C6H6IP (P21/m), at 2 GPa | r2SCAN+D3(BJ)-ATM | effective mass of electrons: 1.04 mₑ
C$_{12}$H$_{16}$NiO$_{2}$S$_{8}$ (P-1) | rVV10 (remark: doubtful) | effective mass of electrons: 2.66 mₑ
TlY$_{2}$RbSe$_{4}$ (P-6m2), (11-20) biaxial strain, ε$_{∥}$ = +2%, ε$_{⊥}$ = 0 | HSE06 hybrid DFT (remark: doubtful) | effective mass of electrons: 0.95 mₑ
BiBa$_{2}$KO$_{5}$ (Immm), (010) biaxial strain, ε$_{∥}$ = -1.5%, ε$_{⊥}$ = 0 | DFT (PBEsol) | effective mass of electrons: 0.75 mₑ
C$_{3}$H$_{9}$BrSn (P2$_{1}$/m) | vdW-DF-cx (remark: doubtful) | effective mass of electrons: 0.98 mₑ
Mg3OSe2 (Immm) | r2SCAN meta-GGA | effective mass of electrons: 0.22 mₑ
Ge$_{2}$N$_{2}$O (Cmc2$_{1}$), shear strain of +2.25% between the [100] and [010] directions | r2SCAN meta-GGA | effective mass of electrons: 0.32 mₑ
CuLaF$_{6}$ (R-3) | r2SCAN meta-GGA | effective mass of electrons: 2.27 mₑ
Sn$_{2}$TeS$_{6}$ (P-31m) | DFT-LDA | effective mass of electrons: 0.53 mₑ
Y$_{2}$CBrCl (Cm), Cm atomic arrangement | rev-vdW-DF2 (remark: doubtful) | effective mass of electrons: 0.50 mₑ
BTe$_{3}$O$_{3}$F$_{15}$ (P6$_{3}$/m) | rVV10 | effective mass of electrons: 1.15 mₑ
PbCd$_{3}$Se$_{2}$Te$_{2}$ (Fmm2) | HISS | effective mass of electrons: 0.26 mₑ
CrNa$_{3}$F$_{6}$ (P-31c) | DFT (PBEsol) (remark: doubtful) | effective mass of electrons: 7.90 mₑ
VNbCu$_{2}$O$_{6}$ (R3), [0001] axis strained uniaxially by -3% | rev-vdW-DF2 (remark: doubtful) | effective mass of electrons: 2.66 mₑ
CsClF$_{6}$ (R-3) | DFT-LDA | effective mass of electrons: 2.33 mₑ
PbIn$_{2}$CaCl$_{6}$ (R3) | DFT-LDA (remark: doubtful) | effective mass of electrons: 1.29 mₑ
C17H22B10 (P-1), at 0.5 GPa | HSE06+D3(BJ) (remark: doubtful: the cell isn't fully relaxed) | effective mass of electrons: 4.24 mₑ
RbAgSiF6 (P312) | DFT-LDA | effective mass of electrons: 0.63 mₑ
Rn (P6$_{3}$/mmc) | DFT-LDA | effective mass of electrons: 0.24 mₑ
Rb$_{2}$O$_{8}$IBr (I-4m2) | DFT-LDA | effective mass of electrons: 0.46 mₑ
Al4N3P (Cm) | DFT (PBEsol) (remark: doubtful: the gap is so narrow that the bands may be inverted) | effective mass of electrons: 0.26 mₑ
B$_{5}$AlN$_{4}$P$_{2}$ (R3), (0001) biaxial strain, ε$_{∥}$ = +1%, ε$_{⊥}$ = 0 | GFN1-xTB (tight binding) | effective mass of electrons: 0.58 mₑ
Zn$_{3}$Cd$_{3}$S$_{2}$Se$_{4}$ (P3m1) | HSE06 hybrid DFT | effective mass of electrons: 0.14 mₑ
WMnSrO$_{6}$ (P312) | DFT (PBEsol) (remark: doubtful) | effective mass of electrons: 6.78 mₑ
GaAlS$_{2}$Se (Cmc2$_{1}$), +1.6% isotropic strain within the (010) plane | PBEsol+D3(BJ) | effective mass of electrons: 0.42 mₑ
C$_{20}$H$_{20}$S$_{2}$ (P-1), under 0.5 GPa pressure | HSE06+D3 | effective mass of electrons: 2.71 mₑ
MgBaO$_{2}$ (P4/nmm) | DFT-LDA | effective mass of electrons: 0.47 mₑ
C$_{2}$H$_{8}$ClN$_{5}$O (P-1), [001] axis strained uniaxially by -1.5% | DFT-LDA (remark: doubtful) | effective mass of electrons: 5.97 mₑ
SnSO$_{3}$ (P2$_{1}$/m), constrained to the PbSO$_{3}$ lattice | DFT (PBEsol) | effective mass of electrons: 0.65 mₑ
MnAl$_{2}$Mg$_{2}$S$_{6}$ (C2/m) | DFT (PBEsol) | effective mass of electrons: 0.67 mₑ
CaC4O4 (I41/amd), -1.6% uniaxial strain along [100] | TM | effective mass of electrons: 2.10 mₑ
KF$_{5}$ (I4$_{1}$/amd) | optB88-vdW | effective mass of electrons: 0.39 mₑ